crystal	space group	method	remark	result
RuO4	C2/c, No. 15	r2SCAN+rVV10 shifted to the HSE06 gap	-	refractive index in the long-wavelength limit 2.33; ε∞ 5.44; n(589 nm) 2.49; optical anisotropy Δn in the long-wavelength limit 0.014; birefringence (λ = 589 nm) 0.020; Abbe number 11
Hg2La	P6/mmm, No. 191	DFT-r2SCAN	-	plasma frequency ωp 4.67 eV; root-mean-square Fermi velocity 5.65 ×10⁵ m/s; ρλ 13.6 ×10⁻¹⁶ Ω m²; lowest plasma frequency ωp 3.98 eV; maximum Drude plasma frequency 5.80 eV; resistivity–mean free path product along the best axis 8.53 ×10⁻¹⁶ Ω m²
TiPaScO6	P-31c, No. 163	DFT-r2SCAN	-	in-plane (ab) electron effective mass 3.3 m_0; electron effective mass along [001] 3.0 m_0
PuHo2Cs2S6	C2/m, No. 12	r2SCAN+rVV10	4f levels left out	energy above the convex hull 6 meV per atom; calculated density 5.09 g/cm³; net moment of the non-4f electrons 0.00 μB per formula unit
CsLaNiBr6	P312	r2SCAN+U+rVV10	-	theoretical band gap 2.99 eV
MgTiWP3O12	Cc, No. 9	r2SCAN+U	-	stiffness coefficient c44 44.1 GPa; stiffness coefficient c55 34.1 GPa; stiffness coefficient c66 51.5 GPa; stiffness coefficient c15 4.8 GPa; stiffness coefficient c25 11.0 GPa; stiffness coefficient c35 19.4 GPa
CsNi2Se3	P-3m1	r2SCAN+rVV10 shifted to the HSE06 gap	-	ordinary refractive index at 589 nm 3.76; RI at 589 nm (along c) 2.77
Bi2TbTl3S6	C2/m, No. 12	r2SCAN+rVV10	4f levels left out	energy above the convex hull 0.0 meV per atom; calculated density 7.22 g/cm³; formation energy per atom including spin-orbit coupling -0.835 eV per atom
AgTaHf	P4/nmm, No. 129	DFT-r2SCAN	metallic, and in good metals electrons carry most of the heat	κe (Wiedemann–Franz, 300 K) 25 W/mK; K/G 2.40; longitudinal wave velocity 4.05 km/s; transverse sound velocity 2.09 km/s; average acoustic velocity 2.34 km/s; Debye temperature 262 K; minimum lattice thermal conductivity κ_min 0.65 W/mK
Zr2CoRu	P4/mmm	DFT-r2SCAN	-	μ_Zr -0.10 Bohr magnetons; μ_Co 1.53 Bohr magnetons; μ_Ru 0.06 Bohr magnetons
Nb3C2	P-3m1, No. 164	DFT-r2SCAN	-	imaginary part of the interband dielectric function at 0.5 eV 75; imaginary part of the interband dielectric function at 0.75 eV 49; imaginary part of the interband dielectric function at 1 eV 37; imaginary part of the interband dielectric function at 1.25 eV 34; imaginary part of the interband dielectric function at 1.5 eV 34; imaginary part of the interband dielectric function at 2 eV 26
C4H7InO5	Cmcm, No. 63	DFT-HSE06	-	theoretical band gap 6.27 eV
In2YCsBr6	R3, No. 146	DFT-HSE06	-	theoretical direct band gap 4.07 eV; theoretical electronic band gap Eg with SOC included 3.75 eV
Au13Si2	P-1, No. 2	DFT-r2SCAN	-	first-neighbor distance r(Au–Si) 2.45 Å; shortest Au–Au distance 2.78 Å
YPt2In7	I4/mmm	DFT-r2SCAN	-	imaginary part of the interband dielectric function at 0.5 eV 55; imaginary part of the interband dielectric function at 0.75 eV 37; imaginary part of the interband dielectric function at 1 eV 33; imaginary part of the interband dielectric function at 1.25 eV 29; imaginary part of the interband dielectric function at 1.5 eV 29; imaginary part of the interband dielectric function at 2 eV 26
Ti4SiB	P4/mcc, No. 124	DFT-r2SCAN	-	plasma frequency ωp 3.44 eV; root-mean-square Fermi velocity 2.83 ×10⁵ m/s; ρλ 12.7 ×10⁻¹⁶ Ω m²; lowest plasma frequency ωp 2.88 eV; maximum Drude plasma frequency 4.33 eV; resistivity–mean free path product along the best axis 8.86 ×10⁻¹⁶ Ω m²
C14H12BrNO2	Pc, No. 7	r2SCAN+rVV10 shifted to the HSE06 gap	-	n (λ = 589 nm, E at 5° to c) 1.99; refractive index nb at 589 nm 2.02; index of refraction at 589 nm approximately perpendicular to the bc-plane 2.15
ZnAuYCa	P4mm, No. 99	DFT-r2SCAN	-	Bader volume averaged over Ca sites 14.9 Å3; Bader volume averaged over Y sites 16.3 Å3; Bader volume averaged over Au sites 33.1 Å3; Bader volume averaged over Zn sites 29.4 Å3
CoCN2	P63/mmc, No. 194	DFT-r2SCAN	-	average Bader charge of Co 1.32 e; average Bader charge of C 1.76 e; average Bader charge of N -1.54 e
Ac2Pu2O7	Fd-3m	r2SCAN+U	-	theoretical direct band gap 1.32 eV; theoretical electronic band gap Eg with SOC included 1.15 eV
ZnHf4PN2	P-6m2, No. 187	DFT-r2SCAN	-	stiffness coefficient c11 321 GPa; stiffness coefficient c12 90.7 GPa; stiffness coefficient c13 105 GPa; stiffness coefficient c33 294 GPa; stiffness coefficient c44 123 GPa
C10H13AgO2S2	P-1	r2SCAN+rVV10	-	K/G 2.05; longitudinal wave velocity 3.09 km/s; transverse sound velocity 1.68 km/s; average acoustic velocity 1.87 km/s; Debye temperature 255 K; minimum lattice thermal conductivity κ_min 0.75 W/mK
GaPtScSi	C2/m, No. 12	DFT-r2SCAN	-	scandium 3d occupation number per atom 1.9; band center ε_3d − EF of occupied Sc states -2.76 eV; platinum 5d occupation number per atom 8.9; band center ε_5d − EF of occupied Pt states -4.84 eV; gallium 4s occupation number per atom 1.1; band center ε_4s − EF of occupied Ga states -7.74 eV
VAlGe	P4/nmm	DFT-r2SCAN	-	absorptive part ε2 of the interband dielectric function averaged from 800 to 2500 nm 17
Al7Cu5Ca	Imm2, No. 44	DFT-r2SCAN	-	N(EF) 0.24 per eV per atom
Pt2MgCa	Pmmm, No. 47	DFT-r2SCAN	-	ratio of absorption cross-section to particle volume for a small sphere suspended in water at wavelengths of 400 to 700 nm 24 μm²/μm³; ratio of absorption cross-section to particle volume for a small sphere suspended in water at wavelengths of 700 to 1350 nm 3.8 μm²/μm³
Fe9Mo2Zr	R-3m, No. 166	DFT-r2SCAN	-	plasma frequency ωp 2.64 eV; root-mean-square Fermi velocity 2.63 ×10⁵ m/s; ρλ 19.8 ×10⁻¹⁶ Ω m²; lowest plasma frequency ωp 2.46 eV; maximum Drude plasma frequency 2.72 eV; resistivity–mean free path product along the best axis 18.2 ×10⁻¹⁶ Ω m²
Ca2CuF6	Cmce	r2SCAN+U	-	Bader volume averaged over Ca sites 11.2 Å3; Bader volume averaged over Cu sites 10.2 Å3; Bader volume averaged over F sites 13.8 Å3
TbMnB4	Pbam	DFT-r2SCAN	-	stiffness coefficient c44 186 GPa; stiffness coefficient c55 186 GPa; stiffness coefficient c66 225 GPa
SnTlNaF6	P312, No. 149	DFT-r2SCAN	-	EFG tensor eigenvalue Vzz for Sn 1.95 ×10²¹ V/m²; η of the EFG at Sn 0.00; EFG tensor eigenvalue Vzz for F 10.8 ×10²¹ V/m²; η of the EFG at F 0.12
Mg3TeSe2	Cc, No. 9	DFT-HSE06	-	theoretical band gap 3.25 eV
Ni3Rh7	C2/m	DFT-r2SCAN	-	magnetization 0.57 T; degree of spin polarisation at the Fermi energy -16 %